First-principles data

amorphous In-Zn oxide (In:Zn = 1:5), O atom (neighbours Zn at 1.99 Å (which has 4 O), Zn at 2.00 Å (4 O), Zn at 2.06 Å (4 O), In at 2.08 Å (5 O)), defect-free, quenched sample 3, 1 eV broadening, energy scale calibrated to ZnO's measured peak; r²SCAN with a full core hole (remark: such values missed their lab check; a learned potential made the glass); O K-edge absorption threshold (taken at a cross-section of 0.25 Mb): 531.70 eV; O K-edge absorption centroid position in the 528–548 eV window: 538.39 eV; position of the 1st of 3 absorption peaks at the O K edge: 534.6 eV; O K-edge photoabsorption peak location (no. 2 of 3): 537.9 eV; O K-edge XANES peak position (peak 3 of 3): 546.8 eV
a-In–Ga–Zn–O with cation ratio In:Ga:Zn = 1:4:1, O atom (neighbours Ga at 1.90 Å (which has 4 O), Ga at 1.99 Å (5 O), In at 2.14 Å (6 O), In at 2.60 Å (5 O); 2.51 Å from the defect) at an O vacancy (charge 0; the missing O was bonded to 1 In and 2 Ga; nearest metals Ga at 1.3 Å, In at 1.9 Å, Ga at 2.0 Å, Zn at 3.3 Å and Ga at 3.4 Å), spectrum broadened by 1 eV, photon energies calibrated using the experimental ZnO peak; r²SCAN with half a core hole (remark: such values missed their lab check; a learned potential made the glass); O K-edge absorption threshold (taken at a cross-section of 0.25 Mb): 531.46 eV; O K-edge absorption centroid position in the 528–548 eV window: 538.80 eV; position of the 1st of 3 absorption peaks at the O K edge: 534.1 eV; O K-edge photoabsorption peak location (no. 2 of 3): 537.2 eV; O K-edge XANES peak position (peak 3 of 3): 542.1 eV